Relaxed structures from a DFT study of these cases:
- a 2-atom Pt cluster on monolayer MoTe2
- a single Pt adatom on monolayer MoTe2
- a 3-atom Pt cluster on monolayer MoTe2
- a 4-atom Pt cluster on monolayer MoTe2
- a 5-atom Pt cluster on monolayer MoTe2
- a 6-atom Pt cluster on monolayer MoTe2

They can include metastable forms and reference structures, such as a clean host or a free molecule. Learned potentials proposed many of the starting structures, and made any amorphous part.

A slab (Mo16Pt3Te32), relaxed in rev-vdW-DF2:
51
Lattice="14.1524 0 0 7.0762 12.2564 0 0 0 22.0907" pbc="T T F"
Te 12.371 0.93 1.876
Te 10.528 4.121 1.876
Te 1.792 0.988 1.964
Te 5.296 1.025 2.015
Te 8.849 1.023 2.011
Te 3.583 4.092 1.98
Te 7.061 4.09 1.964
Te 14.165 4.093 2.022
Te 5.298 7.144 2.016
Te 8.854 7.148 2.03
Te 12.366 7.186 1.966
Te 15.949 7.185 1.981
Te 7.079 10.221 2.03
Te 10.613 10.213 1.981
Te 14.15 10.203 2.015
Te 17.686 10.198 1.964
Mo 12.154 2.931 3.639
Mo 14.136 0.077 3.8
Mo 1.935 2.962 3.777
Mo 5.334 3.096 3.816
Mo 8.839 3.13 3.78
Mo 7.069 6.096 3.807
Mo 10.672 6.075 3.8
Mo 17.657 6.109 3.825
Mo 14.147 6.322 3.779
Mo 8.874 9.209 3.819
Mo 12.34 9.188 3.815
Mo 15.963 9.2 3.816
Mo 19.428 9.202 3.807
Mo 10.588 12.221 3.814
Mo 17.745 12.218 3.779
Mo 14.144 12.251 3.801
Te 14.049 4.025 5.087
Te 5.304 1.021 5.602
Te 8.864 1.032 5.557
Te 12.364 1.046 5.643
Te 7.102 4.085 5.641
Te 10.626 4.056 5.644
Te 8.858 7.129 5.589
Te 5.321 7.158 5.607
Te 7.065 10.236 5.588
Te 14.151 10.212 5.603
Te 17.703 10.236 5.641
Te 1.774 0.934 5.704
Te 3.636 4.128 5.703
Te 12.309 7.199 5.704
Te 16.009 7.215 5.704
Te 10.61 10.212 5.655
Pt 15.635 3.285 6.943
Pt 14.2 5.772 6.939
Pt 12.886 3.357 7.266

A slab (Mo16Pt3Te32), relaxed in PBEsol:
51
Lattice="13.9651 0 0 6.9826 12.0942 0 0 0 21.7983" pbc="T T F"
Te 5.217 0.998 1.926
Te 8.719 1.003 1.926
Te 12.218 0.97 1.86
Te 6.973 4.036 1.884
Te 10.44 4.049 1.86
Te 5.235 7.054 1.909
Te 10.486 10.086 1.937
Te 13.946 10.066 1.926
Te 17.456 10.068 1.884
Te 1.756 1.035 1.966
Te 3.489 4.027 1.982
Te 8.751 7.056 1.955
Te 12.248 7.05 1.966
Te 15.705 7.056 1.982
Te 6.995 10.098 1.955
Te 13.976 4.038 2.101
Mo 13.943 0.053 3.746
Mo 12.029 2.913 3.692
Mo 5.289 3.016 3.725
Mo 8.721 3.065 3.696
Mo 6.97 6.031 3.716
Mo 10.509 6.001 3.746
Mo 8.753 9.085 3.746
Mo 15.73 9.119 3.725
Mo 19.182 9.068 3.716
Mo 13.943 12.081 3.719
Mo 17.489 12.067 3.696
Mo 1.85 2.951 3.835
Mo 3.53 6.069 3.758
Mo 13.955 6.174 3.835
Mo 12.208 9.065 3.758
Mo 10.463 12.087 3.758
Te 13.822 3.949 5.306
Te 5.25 1.006 5.54
Te 8.731 1.009 5.474
Te 7.011 4.032 5.536
Te 8.719 7.04 5.515
Te 5.29 7.086 5.548
Te 6.965 10.078 5.515
Te 13.97 10.091 5.54
Te 17.471 10.103 5.536
Te 12.171 0.966 5.562
Te 10.414 4.011 5.562
Te 3.663 4.089 5.591
Te 15.847 7.175 5.591
Te 10.478 10.081 5.568
Te 1.741 0.848 5.683
Te 12.079 7.131 5.683
Pt 15.602 3.155 6.879
Pt 14.024 5.887 6.879
Pt 14.974 4.614 8.799

A slab (Mo16Pt3Te32), relaxed in rev-vdW-DF2:
51
Lattice="14.1524 0 0 7.0762 12.2564 0 0 0 22.0907" pbc="T T F"
Te 12.379 0.986 1.907
Te 7.069 4.09 1.931
Te 10.582 4.1 1.907
Te 17.691 10.205 1.931
Te 1.779 1.046 2.01
Te 5.29 1.012 1.971
Te 8.837 1.016 1.972
Te 3.539 4.08 2.024
Te 5.306 7.149 1.954
Te 12.409 7.146 2.01
Te 8.867 7.151 1.997
Te 15.917 7.153 2.024
Te 7.088 10.232 1.997
Te 10.625 10.22 1.98
Te 14.135 10.203 1.971
Te 14.161 4.09 2.132
Mo 12.199 2.958 3.744
Mo 14.13 0.051 3.796
Mo 5.36 3.057 3.776
Mo 8.839 3.104 3.75
Mo 3.575 6.149 3.805
Mo 7.065 6.114 3.768
Mo 10.647 6.083 3.796
Mo 8.869 9.206 3.795
Mo 12.372 9.188 3.807
Mo 15.942 9.241 3.776
Mo 19.441 9.19 3.768
Mo 10.605 12.248 3.807
Mo 14.13 12.244 3.771
Mo 17.722 12.231 3.75
Mo 1.869 2.994 3.88
Mo 14.142 6.25 3.88
Te 14.018 4.008 5.367
Te 8.847 1.022 5.535
Te 5.319 1.02 5.597
Te 12.338 0.982 5.618
Te 3.7 4.14 5.644
Te 7.103 4.087 5.593
Te 10.557 4.066 5.618
Te 8.836 7.136 5.573
Te 5.356 7.178 5.604
Te 16.05 7.263 5.644
Te 7.06 10.213 5.573
Te 10.618 10.216 5.623
Te 14.157 10.225 5.597
Te 17.705 10.237 5.593
Te 1.765 0.868 5.736
Te 12.249 7.223 5.736
Pt 15.804 3.196 6.96
Pt 14.208 5.961 6.96
Pt 15.171 4.673 8.894

A slab (Mo16Pt4Te32), relaxed in r2SCAN+rVV10:
52
Lattice="14.1584 0 0 7.0792 12.2615 0 0 0 22.1" pbc="T T F"
Te 7.124 4.093 1.933
Te 5.337 7.188 1.933
Te 5.314 0.976 1.955
Te 8.835 1.019 2.011
Te 12.384 1.019 1.994
Te 10.636 4.09 1.976
Te 8.874 7.167 1.993
Te 12.415 7.154 2.014
Te 15.89 7.179 1.955
Te 7.09 10.232 1.975
Te 10.633 10.24 2.014
Te 14.17 10.225 1.997
Te 17.688 10.207 2.011
Te 1.757 1.029 2.059
Te 3.504 4.066 2.096
Te 14.158 4.073 2.059
Mo 5.445 2.985 3.735
Mo 7.071 6.126 3.747
Mo 17.696 6.288 3.735
Mo 3.574 0.025 3.824
Mo 10.621 0.001 3.789
Mo 12.35 3.05 3.805
Mo 8.867 3.098 3.769
Mo 10.632 6.122 3.789
Mo 14.196 6.148 3.824
Mo 5.347 9.196 3.769
Mo 8.848 9.213 3.789
Mo 12.412 9.21 3.796
Mo 15.901 9.17 3.801
Mo 21.205 12.236 3.806
Mo 14.122 12.251 3.801
Mo 15.824 3.005 3.889
Te 3.634 4.141 5.329
Te 8.843 1.03 5.561
Te 12.366 1.009 5.604
Te 7.102 4.109 5.591
Te 10.591 4.093 5.598
Te 8.842 7.149 5.554
Te 5.34 7.161 5.591
Te 12.383 7.18 5.589
Te 7.07 10.191 5.598
Te 10.64 10.2 5.589
Te 14.167 10.223 5.609
Te 17.702 10.209 5.561
Te 1.739 0.813 5.688
Te 5.292 1.062 5.66
Te 13.962 4.165 5.688
Te 15.954 7.117 5.66
Pt 1.78 3.072 6.851
Pt 5.535 5.241 7.362
Pt 4.374 2.892 7.476
Pt 17.079 5.408 7.475

A slab (Mo16Pt4Te32), relaxed in r2SCAN+rVV10:
52
Lattice="14.1584 0 0 7.0792 12.2615 0 0 0 22.1" pbc="T T F"
Te 1.785 1.033 1.934
Te 8.853 7.152 1.948
Te 7.079 10.2 1.933
Te 5.311 1.017 1.951
Te 3.529 4.083 1.984
Te 7.087 4.083 1.953
Te 14.135 4.076 2.036
Te 12.393 7.15 1.983
Te 5.309 7.163 1.984
Te 15.923 7.157 1.976
Te 10.623 10.214 1.989
Te 14.162 10.216 1.979
Te 17.696 10.245 2.038
Te 8.853 0.998 2.054
Te 10.643 4.096 2.056
Te 12.354 1.043 2.189
Mo 3.533 0.034 3.752
Mo 1.775 3.027 3.789
Mo 5.323 3.056 3.753
Mo 8.818 3.082 3.792
Mo 7.096 6.124 3.753
Mo 14.166 6.143 3.787
Mo 17.69 6.136 3.775
Mo 10.606 6.183 3.785
Mo 5.347 9.21 3.789
Mo 8.815 9.182 3.753
Mo 12.407 9.186 3.777
Mo 15.919 9.186 3.787
Mo 7.232 12.173 3.769
Mo 14.11 12.245 3.785
Mo 12.403 3.205 3.909
Mo 17.584 12.183 3.909
Te 12.513 0.949 5.416
Te 10.613 10.219 5.528
Te 1.813 1.007 5.607
Te 5.27 1.024 5.567
Te 3.575 4.079 5.555
Te 7.035 4.114 5.569
Te 5.337 7.124 5.554
Te 8.826 7.186 5.571
Te 12.389 7.158 5.584
Te 15.931 7.153 5.58
Te 7.114 10.185 5.608
Te 14.153 10.214 5.586
Te 8.66 1.125 5.673
Te 10.436 4.197 5.672
Te 14.38 4.211 5.7
Te 17.701 9.966 5.697
Pt 12.421 3.134 6.866
Pt 17.651 12.201 6.866
Pt 10.076 2.358 7.684
Pt 12.907 0.721 7.89

A slab (Mo16Pt4Te32), relaxed in r2SCAN+rVV10:
52
Lattice="14.1584 0 0 7.0792 12.2615 0 0 0 22.1" pbc="T T F"
Te 7.118 4.089 1.933
Te 5.331 7.185 1.933
Te 5.314 0.979 1.961
Te 8.84 1.016 2.007
Te 12.383 1.019 1.989
Te 10.634 4.088 1.969
Te 8.872 7.166 1.997
Te 12.416 7.152 2.009
Te 15.894 7.178 1.961
Te 7.088 10.231 1.969
Te 10.632 10.242 2.009
Te 14.172 10.226 1.996
Te 17.689 10.213 2.007
Te 1.757 1.03 2.066
Te 3.501 4.065 2.103
Te 14.16 4.072 2.066
Mo 5.442 2.994 3.742
Mo 7.062 6.121 3.745
Mo 17.702 6.281 3.742
Mo 3.579 0.02 3.825
Mo 10.627 0.005 3.787
Mo 12.342 3.048 3.803
Mo 8.867 3.1 3.765
Mo 10.639 6.114 3.786
Mo 14.195 6.155 3.825
Mo 5.348 9.194 3.765
Mo 8.845 9.222 3.786
Mo 12.408 9.208 3.792
Mo 15.904 9.174 3.801
Mo 21.199 12.23 3.803
Mo 14.127 12.252 3.801
Mo 15.829 3.008 3.896
Te 3.641 4.146 5.354
Te 8.842 7.148 5.545
Te 8.847 1.033 5.558
Te 12.368 1.01 5.604
Te 7.107 4.112 5.593
Te 10.588 4.092 5.598
Te 5.345 7.164 5.593
Te 12.382 7.179 5.59
Te 7.068 10.189 5.598
Te 10.639 10.199 5.59
Te 14.163 10.22 5.608
Te 17.707 10.211 5.558
Te 1.734 0.804 5.687
Te 5.298 1.051 5.659
Te 13.952 4.165 5.687
Te 15.948 7.128 5.659
Pt 15.925 3.064 6.844
Pt 5.474 5.204 7.336
Pt 4.354 2.838 7.475
Pt 17.024 5.417 7.476

A slab (Mo16Pt4Te32), relaxed in r2SCAN+rVV10:
52
Lattice="14.1584 0 0 7.0792 12.2615 0 0 0 22.1" pbc="T T F"
Te 10.601 10.184 1.933
Te 14.176 10.183 1.933
Te 1.731 1.039 1.963
Te 8.888 1.039 1.963
Te 12.388 1.008 1.996
Te 10.605 4.065 2.008
Te 14.171 4.065 2.009
Te 8.841 7.139 1.97
Te 12.388 7.125 1.994
Te 15.936 7.139 1.969
Te 5.31 7.159 1.987
Te 7.079 10.23 2.006
Te 17.699 10.23 2.005
Te 5.309 1.066 2.104
Te 3.554 4.093 2.068
Te 7.064 4.093 2.068
Mo 12.389 9.21 3.744
Mo 10.496 12.186 3.744
Mo 14.281 12.186 3.743
Mo 10.613 0.03 3.8
Mo 14.164 0.033 3.8
Mo 1.764 3.025 3.825
Mo 8.854 3.025 3.825
Mo 12.388 3.044 3.793
Mo 10.597 6.122 3.785
Mo 14.181 6.122 3.785
Mo 7.084 6.18 3.803
Mo 17.693 6.181 3.802
Mo 5.309 9.187 3.786
Mo 8.868 9.164 3.765
Mo 15.91 9.164 3.764
Mo 5.31 3.172 3.898
Te 5.31 0.896 5.374
Te 12.389 7.16 5.547
Te 12.389 1.016 5.607
Te 10.646 4.081 5.591
Te 14.131 4.081 5.59
Te 5.309 7.178 5.605
Te 8.868 7.176 5.596
Te 15.909 7.176 5.596
Te 7.088 10.215 5.558
Te 10.625 10.179 5.589
Te 14.153 10.179 5.588
Te 17.689 10.214 5.559
Te 1.804 1.019 5.656
Te 8.815 1.018 5.655
Te 3.366 4.228 5.684
Te 7.251 4.226 5.685
Pt 5.308 3.08 6.844
Pt 12.391 11.094 7.312
Pt 3.806 0.974 7.496
Pt 6.814 0.977 7.496

A slab (Mo16Pt4Te32), relaxed in r2SCAN+rVV10:
52
Lattice="14.1584 0 0 7.0792 12.2615 0 0 0 22.1" pbc="T T F"
Te 3.561 4.085 1.931
Te 14.137 4.085 1.931
Te 5.322 7.136 1.931
Te 12.376 7.135 1.931
Te 14.167 10.238 1.931
Te 17.69 10.238 1.931
Te 5.286 1.009 2.017
Te 8.849 1.018 2.005
Te 12.411 1.009 2.017
Te 7.075 4.089 2.005
Te 10.622 4.089 2.005
Te 8.849 7.179 2.017
Te 15.929 7.153 1.974
Te 1.77 1.011 2.126
Te 7.088 10.223 2.126
Te 10.61 10.223 2.126
Mo 3.583 6.106 3.736
Mo 14.117 6.107 3.736
Mo 15.929 9.246 3.736
Mo 5.284 3.063 3.789
Mo 8.849 3.066 3.793
Mo 12.413 3.064 3.788
Mo 15.928 3.206 3.756
Mo 7.069 6.153 3.788
Mo 10.629 6.153 3.788
Mo 12.51 9.126 3.756
Mo 19.346 9.126 3.757
Mo 14.144 12.241 3.789
Mo 17.712 12.241 3.788
Mo 3.617 0.045 3.888
Mo 14.081 0.045 3.887
Mo 8.849 9.106 3.887
Te 1.77 1.231 5.547
Te 15.929 7.153 5.483
Te 6.899 10.114 5.545
Te 10.8 10.114 5.547
Te 8.849 1.008 5.568
Te 3.552 4.136 5.58
Te 7.067 4.094 5.568
Te 10.631 4.094 5.569
Te 14.146 4.136 5.58
Te 5.274 7.117 5.581
Te 12.424 7.117 5.58
Te 14.207 10.205 5.58
Te 17.649 10.205 5.581
Te 5.483 1.122 5.714
Te 12.215 1.122 5.714
Te 8.849 6.952 5.714
Pt 8.849 9.224 6.903
Pt 7.103 12.248 6.903
Pt 10.595 12.248 6.903
Pt 8.849 11.24 8.49

A slab (Mo16Pt4Te32), relaxed in r2SCAN+rVV10:
52
Lattice="14.1584 0 0 7.0792 12.2615 0 0 0 22.1" pbc="T T F"
Te 5.328 1.019 1.99
Te 8.849 1.021 1.959
Te 12.371 1.02 1.99
Te 3.546 4.105 1.99
Te 7.064 4.079 2.005
Te 10.632 4.08 2.005
Te 14.15 4.105 1.989
Te 15.928 7.147 2.002
Te 5.309 7.153 1.959
Te 8.849 7.168 2.005
Te 12.388 7.152 1.959
Te 7.069 10.203 1.99
Te 10.63 10.202 1.989
Te 14.154 10.22 2.002
Te 17.704 10.222 2.003
Te 1.771 1.023 2.134
Mo 7.105 0.031 3.783
Mo 10.594 0.032 3.783
Mo 8.849 3.039 3.778
Mo 5.283 3.05 3.806
Mo 12.414 3.051 3.806
Mo 15.927 3.282 3.828
Mo 3.579 6.138 3.783
Mo 7.056 6.144 3.778
Mo 10.641 6.144 3.779
Mo 14.117 6.137 3.783
Mo 5.325 9.159 3.783
Mo 8.849 9.225 3.807
Mo 12.374 9.157 3.783
Mo 15.929 9.197 3.781
Mo 10.806 12.152 3.828
Mo 21.054 12.156 3.828
Te 1.773 1.024 5.168
Te 8.849 1.025 5.598
Te 7.1 4.099 5.565
Te 10.597 4.099 5.566
Te 8.848 7.128 5.566
Te 5.312 7.151 5.598
Te 12.384 7.15 5.599
Te 15.928 7.152 5.559
Te 14.158 10.218 5.559
Te 17.7 10.219 5.559
Te 5.458 1.079 5.681
Te 12.242 1.081 5.683
Te 3.663 4.187 5.682
Te 14.032 4.188 5.684
Te 7.057 10.062 5.683
Te 10.643 10.058 5.684
Pt 0.17 0.099 6.886
Pt 3.374 0.093 6.885
Pt 1.767 2.876 6.885
Pt 1.776 1.025 8.683

A slab (Mo16Pt4Te32), relaxed in PBEsol:
52
Lattice="13.9651 0 0 6.9826 12.0942 0 0 0 21.7983" pbc="T T F"
Te 1.706 1.025 1.888
Te 8.768 1.026 1.888
Te 12.22 0.99 1.927
Te 10.459 4.008 1.948
Te 13.98 4.008 1.948
Te 8.719 7.042 1.906
Te 12.219 7.032 1.939
Te 15.719 7.042 1.906
Te 5.237 7.057 1.919
Te 10.457 10.047 1.872
Te 13.983 10.047 1.872
Te 6.984 10.091 1.947
Te 17.455 10.091 1.947
Te 3.506 4.035 2.007
Te 6.968 4.035 2.007
Te 5.237 1.049 2.072
Mo 10.464 0.039 3.745
Mo 13.975 0.039 3.745
Mo 12.219 2.995 3.735
Mo 10.448 6.039 3.733
Mo 13.991 6.039 3.733
Mo 6.986 6.098 3.749
Mo 17.453 6.098 3.749
Mo 8.752 9.039 3.713
Mo 15.688 9.039 3.713
Mo 5.237 9.055 3.73
Mo 12.22 9.095 3.697
Mo 10.325 12.015 3.7
Mo 14.114 12.014 3.699
Mo 1.742 2.972 3.772
Mo 8.732 2.971 3.772
Mo 5.237 3.147 3.857
Te 5.237 0.884 5.304
Te 10.505 4.022 5.543
Te 13.934 4.022 5.543
Te 12.219 7.064 5.5
Te 6.99 10.076 5.509
Te 17.449 10.076 5.509
Te 1.773 1.004 5.628
Te 8.701 1.004 5.628
Te 12.219 1 5.563
Te 3.303 4.175 5.64
Te 7.171 4.175 5.64
Te 5.237 7.078 5.564
Te 8.746 7.08 5.556
Te 15.693 7.08 5.556
Te 10.475 10.039 5.556
Te 13.965 10.039 5.555
Pt 5.237 3.041 6.814
Pt 12.22 10.86 7.316
Pt 3.768 0.92 7.454
Pt 6.706 0.921 7.454

A slab (Mo16Pt4Te32), relaxed in rev-vdW-DF2:
52
Lattice="14.1524 0 0 7.0762 12.2564 0 0 0 22.0907" pbc="T T F"
Te 1.732 1.036 1.935
Te 8.883 1.036 1.935
Te 8.838 7.136 1.949
Te 15.928 7.136 1.948
Te 10.597 10.184 1.918
Te 14.169 10.183 1.918
Te 12.383 1.007 1.972
Te 10.6 4.062 1.993
Te 14.167 4.062 1.993
Te 12.383 7.127 1.982
Te 5.307 7.154 1.966
Te 7.077 10.225 1.988
Te 17.69 10.225 1.988
Te 5.307 1.061 2.109
Te 3.554 4.09 2.052
Te 7.061 4.089 2.053
Mo 12.383 9.216 3.748
Mo 10.606 0.036 3.793
Mo 14.161 0.036 3.793
Mo 1.767 3.013 3.822
Mo 8.847 3.013 3.822
Mo 12.383 3.037 3.787
Mo 10.589 6.12 3.783
Mo 14.178 6.12 3.783
Mo 7.082 6.18 3.799
Mo 17.684 6.18 3.799
Mo 5.307 9.181 3.781
Mo 8.866 9.159 3.761
Mo 15.901 9.159 3.761
Mo 10.472 12.179 3.752
Mo 14.295 12.179 3.752
Mo 5.307 3.182 3.908
Te 5.307 0.899 5.372
Te 12.383 1.014 5.619
Te 10.643 4.076 5.6
Te 14.124 4.076 5.6
Te 5.307 7.175 5.617
Te 8.864 7.175 5.612
Te 12.383 7.157 5.558
Te 15.902 7.175 5.612
Te 7.085 10.212 5.567
Te 10.616 10.175 5.61
Te 14.151 10.175 5.61
Te 17.682 10.212 5.567
Te 1.798 1.016 5.682
Te 8.816 1.016 5.682
Te 3.359 4.227 5.695
Te 7.255 4.227 5.695
Pt 5.307 3.076 6.891
Pt 12.384 11.02 7.401
Pt 3.829 0.939 7.551
Pt 6.786 0.939 7.551

A slab (Mo16Pt4Te32), relaxed in PBEsol:
52
Lattice="13.9651 0 0 6.9826 12.0942 0 0 0 21.7983" pbc="T T F"
Te 8.728 1.003 1.945
Te 3.513 4.027 1.862
Te 6.978 4.034 1.945
Te 10.478 4.034 1.945
Te 13.943 4.027 1.863
Te 5.252 7.038 1.862
Te 12.205 7.038 1.863
Te 15.711 7.055 1.914
Te 13.972 10.1 1.863
Te 17.449 10.1 1.862
Te 5.209 0.992 1.955
Te 12.247 0.992 1.955
Te 8.728 7.087 1.955
Te 1.746 0.996 2.082
Te 6.993 10.085 2.082
Te 10.463 10.085 2.082
Mo 5.207 3.021 3.734
Mo 8.728 3.024 3.742
Mo 12.249 3.021 3.734
Mo 15.711 3.173 3.703
Mo 3.539 6.02 3.678
Mo 13.918 6.02 3.678
Mo 6.97 6.074 3.734
Mo 10.486 6.074 3.734
Mo 12.349 8.996 3.703
Mo 19.072 8.996 3.703
Mo 15.711 9.125 3.678
Mo 13.948 12.07 3.734
Mo 17.474 12.07 3.734
Mo 3.574 0.048 3.849
Mo 13.883 0.048 3.849
Mo 8.729 8.975 3.849
Te 15.711 7.055 5.428
Te 8.728 0.99 5.523
Te 1.746 1.229 5.504
Te 6.967 4.04 5.522
Te 10.489 4.04 5.523
Te 3.505 4.084 5.54
Te 13.952 4.084 5.54
Te 5.198 7.017 5.54
Te 12.259 7.017 5.54
Te 6.792 9.968 5.504
Te 10.665 9.968 5.504
Te 14.018 10.064 5.54
Te 17.404 10.064 5.54
Te 5.426 1.117 5.671
Te 12.031 1.117 5.671
Te 8.728 6.837 5.671
Pt 8.728 9.086 6.88
Pt 6.996 12.086 6.88
Pt 10.461 12.087 6.88
Pt 8.728 11.086 8.473

A slab (Mo16Pt4Te32), relaxed in rev-vdW-DF2:
52
Lattice="14.1524 0 0 7.0762 12.2564 0 0 0 22.0907" pbc="T T F"
Te 3.56 4.083 1.908
Te 14.131 4.083 1.909
Te 5.32 7.132 1.908
Te 12.37 7.132 1.909
Te 14.161 10.234 1.909
Te 17.682 10.234 1.908
Te 5.282 1.007 2
Te 8.845 1.016 1.989
Te 12.409 1.007 2
Te 7.072 4.088 1.989
Te 10.619 4.088 1.989
Te 15.921 7.15 1.961
Te 8.845 7.179 1.999
Te 1.769 1.013 2.119
Te 7.084 10.218 2.119
Te 10.607 10.218 2.119
Mo 3.586 6.101 3.731
Mo 14.105 6.101 3.731
Mo 15.922 9.247 3.731
Mo 5.278 3.062 3.786
Mo 8.845 3.064 3.792
Mo 12.412 3.062 3.786
Mo 15.922 3.213 3.752
Mo 7.064 6.155 3.785
Mo 10.627 6.154 3.786
Mo 12.512 9.118 3.752
Mo 19.33 9.118 3.752
Mo 14.136 12.233 3.786
Mo 17.707 12.232 3.785
Mo 3.619 0.047 3.895
Mo 14.072 0.047 3.895
Mo 8.845 9.099 3.895
Te 15.922 7.15 5.488
Te 8.845 1.004 5.579
Te 1.769 1.234 5.559
Te 3.55 4.136 5.596
Te 7.062 4.094 5.579
Te 10.629 4.094 5.58
Te 14.14 4.136 5.596
Te 5.27 7.114 5.596
Te 12.421 7.114 5.596
Te 6.892 10.107 5.558
Te 10.799 10.107 5.559
Te 14.202 10.199 5.596
Te 17.641 10.199 5.596
Te 5.488 1.126 5.728
Te 12.202 1.126 5.728
Te 8.845 6.941 5.728
Pt 8.845 9.212 6.955
Pt 7.094 12.246 6.955
Pt 10.597 12.246 6.955
Pt 8.845 11.235 8.563

A slab (Mo16Pt5Te32), relaxed in r2SCAN+rVV10:
53
Lattice="14.1584 0 0 7.0792 12.2615 0 0 0 22.1" pbc="T T F"
Te 8.838 1.01 1.95
Te 10.576 4.106 1.905
Te 12.37 7.173 1.924
Te 5.303 1.012 1.951
Te 12.403 0.965 2.038
Te 3.545 4.079 2.035
Te 7.067 4.098 1.964
Te 5.307 7.178 1.996
Te 8.831 7.192 1.984
Te 15.959 7.155 1.97
Te 10.615 10.223 1.978
Te 14.163 10.19 1.99
Te 17.695 10.196 1.975
Te 1.754 1.026 2.148
Te 14.189 4.064 2.073
Te 7.081 10.279 2.089
Mo 7.064 0.005 3.749
Mo 8.843 3.074 3.738
Mo 12.257 3.062 3.728
Mo 10.622 6.132 3.735
Mo 14.13 6.225 3.742
Mo 5.348 3.03 3.776
Mo 3.553 6.146 3.802
Mo 7.075 6.14 3.78
Mo 8.878 9.21 3.813
Mo 12.362 9.17 3.764
Mo 15.956 9.172 3.788
Mo 19.444 9.208 3.813
Mo 10.708 12.222 3.805
Mo 17.645 12.213 3.768
Mo 14.121 0.003 3.93
Mo 1.856 3.091 3.886
Te 14.008 4.144 5.441
Te 8.803 1.019 5.541
Te 14.154 10.206 5.538
Te 5.371 1.011 5.598
Te 12.167 1.131 5.621
Te 7.119 4.084 5.559
Te 10.56 4.143 5.571
Te 8.873 7.13 5.561
Te 12.357 7.135 5.603
Te 15.921 7.105 5.609
Te 5.325 7.167 5.594
Te 10.661 10.182 5.607
Te 17.675 10.217 5.607
Te 1.962 0.953 5.69
Te 3.796 4.192 5.676
Te 7.077 10.059 5.712
Pt 14.073 0.092 6.888
Pt 15.968 3.206 6.876
Pt 12.345 4.944 7.339
Pt 14.879 5.558 7.521
Pt 13.543 2.587 7.623

A slab (Mo16Pt5Te32, net moment 2 μB), relaxed in r2SCAN+rVV10:
53
Lattice="14.1584 0 0 7.0792 12.2615 0 0 0 22.1" pbc="T T F"
Te 1.712 1.066 1.91
Te 5.369 1.063 1.909
Te 8.857 1.029 1.989
Te 12.381 1.03 1.991
Te 3.538 4.09 2.008
Te 7.083 4.11 1.984
Te 10.619 4.117 2.009
Te 14.154 4.108 1.977
Te 5.313 7.145 2.007
Te 15.922 7.143 2.011
Te 8.843 7.153 2.041
Te 12.396 7.151 2.043
Te 7.076 10.191 2.001
Te 14.163 10.194 2
Te 17.699 10.211 1.979
Te 10.619 10.171 2.107
Mo 3.539 0.195 3.665
Mo 5.339 3.058 3.776
Mo 8.837 3.078 3.784
Mo 12.404 3.082 3.784
Mo 15.892 3.061 3.776
Mo 7.073 6.115 3.816
Mo 10.618 6.142 3.838
Mo 14.164 6.105 3.816
Mo 17.699 6.135 3.8
Mo 15.947 9.198 3.789
Mo 19.45 9.196 3.79
Mo 7.093 12.256 3.769
Mo 14.146 12.257 3.768
Mo 17.697 12.253 3.783
Mo 8.708 9.126 3.862
Mo 12.532 9.126 3.86
Te 10.621 10.35 5.259
Te 1.757 1.008 5.571
Te 5.322 1.007 5.571
Te 8.849 1.035 5.565
Te 12.389 1.038 5.561
Te 10.62 4.046 5.591
Te 3.537 4.076 5.561
Te 7.067 4.067 5.6
Te 14.171 4.064 5.607
Te 5.301 7.154 5.599
Te 15.933 7.153 5.595
Te 17.699 10.22 5.587
Te 8.832 6.996 5.724
Te 12.405 6.997 5.721
Te 6.904 10.313 5.681
Te 14.335 10.314 5.683
Pt 8.943 9.299 6.885
Pt 12.296 9.297 6.888
Pt 9.326 11.85 7.638
Pt 11.903 11.846 7.633
Pt 10.618 9.866 8.817

A slab (Mo16Pt5Te32), relaxed in r2SCAN+rVV10:
53
Lattice="14.1584 0 0 7.0792 12.2615 0 0 0 22.1" pbc="T T F"
Te 15.897 7.156 1.92
Te 17.659 10.249 1.903
Te 1.785 1.032 1.973
Te 5.285 1.016 2.001
Te 8.833 1.033 1.964
Te 12.394 1.033 1.953
Te 3.548 4.054 1.965
Te 7.09 4.093 2.035
Te 10.623 4.097 1.955
Te 14.183 4.092 1.995
Te 12.382 7.156 1.975
Te 7.139 10.233 2.041
Te 14.119 10.216 1.988
Te 5.343 7.136 2.073
Te 8.843 7.167 2.149
Te 10.566 10.187 2.089
Mo 10.603 0.002 3.738
Mo 12.372 3.07 3.75
Mo 17.594 6.098 3.735
Mo 15.934 9.188 3.734
Mo 19.403 9.314 3.724
Mo 3.511 0.016 3.814
Mo 7.074 0.005 3.78
Mo 14.178 0.066 3.772
Mo 1.808 3.044 3.789
Mo 5.302 3.058 3.802
Mo 8.893 3.053 3.781
Mo 10.703 6.079 3.808
Mo 14.161 6.172 3.763
Mo 12.391 9.162 3.813
Mo 7.105 6.047 3.885
Mo 8.832 9.227 3.933
Te 5.177 7.244 5.422
Te 12.366 1.058 5.542
Te 14.164 4.094 5.531
Te 1.76 1.037 5.614
Te 5.305 1.008 5.59
Te 8.869 0.994 5.563
Te 10.659 4.04 5.598
Te 3.57 4.11 5.609
Te 12.441 7.136 5.612
Te 15.928 7.182 5.599
Te 14.192 10.209 5.559
Te 17.624 10.24 5.57
Te 6.881 10.341 5.624
Te 7.113 3.827 5.682
Te 9.01 7.029 5.689
Te 10.774 10.306 5.712
Pt 6.972 6.056 6.873
Pt 8.757 9.239 6.895
Pt 17.829 8.291 7.329
Pt 4.39 5.785 7.501
Pt 6.305 8.492 7.586
